DFT results

compound, space group, case, method, remark, lanthanum-139 principal hyperfine constant closest to zero [MHz], principal ¹³⁹La hyperfine coupling of second-largest magnitude [MHz], largest-magnitude principal value of the HFC tensor A(¹³⁹La) [MHz]
hexagonal La₂O₃, P3̄m1, "V_La-Hf_La associate, charge -1, spin 1/2, about C1 symmetry, nucleus: La with 7 O at 2.32 to 2.89 Å, 2.65 Å from the atom with the most spin", HSE06, this charge is never the stable one; not fully relaxed; the isotropic part lacks core polarization, -7.76, -11.3, -11.8